First-principles data

At the ωB97X-D3(BJ) level, gaseous Si2H3⁻ (singlet, anion of: disilenyl radical) shows a zero-point energy of 0.608 eV, a minimum harmonic frequency ω_min of 354 cm⁻¹ and a harmonic wavenumber of the highest-frequency mode of 2130 cm⁻¹. At the ωB97X-D3(BJ) level, gaseous Ir(EtCp)(cod)⁻ (doublet, anion of: (1,5-cyclooctadiene)(ethylcyclopentadienyl)iridium) (remark: the ion is at best metastable) shows a zero-point energy of 8.729 eV. At the ωB97X-D3(BJ) level, gaseous Ni(PMe3)⁺ (doublet, cation of: (trimethylphosphine)nickel) shows a zero-point energy of 3.146 eV. At the ωB97X-D3(BJ) level, gaseous ZnCl(OPh)⁺ (doublet, cation of: chloro(phenoxo)zinc) shows a zero-point energy of 2.612 eV. At the ωB97X-D3(BJ) level, gaseous RhF(CO)2 (name: dicarbonylfluororhodium) shows a zero-point energy of 0.516 eV, a minimum harmonic frequency ω_min of 99 cm⁻¹ and a harmonic wavenumber of the highest-frequency mode of 2208 cm⁻¹. According to ωB97X-D3(BJ), gaseous Si3Cl8 (name: octachlorotrisilane) has a zero-point energy of 0.479 eV. At the ωB97X-D3(BJ) level, gaseous CuH(acac)⁻ (singlet, anion of: (acetylacetonato)hydridocopper) shows a zero-point energy of 3.185 eV. According to ωB97X-D3(BJ), gaseous Ga(NH2) (name: amidogallium) has a zero-point energy of 0.634 eV. According to ωB97X-D3(BJ), gaseous BF(NH2)2 (name: diaminofluoroborane) has a zero-point energy of 1.645 eV, a minimum harmonic frequency ω_min of 276 cm⁻¹ and a harmonic wavenumber of the highest-frequency mode of 3755 cm⁻¹. At the ωB97X-D3(BJ) level, gaseous Mo(NtBu)2Cl2⁻ (doublet, anion of: bis(tert-butylimido)dichloromolybdenum) shows a zero-point energy of 6.957 eV. At the ωB97X-D3(BJ) level, gaseous Ga(tBu)3⁺ (doublet, cation of: tris(tert-butyl)gallium) shows a zero-point energy of 9.929 eV. At the ωB97X-D3(BJ) level, gaseous InH2(iPr)⁺ (doublet, cation of: dihydrido(isopropyl)indium) shows a zero-point energy of 2.822 eV.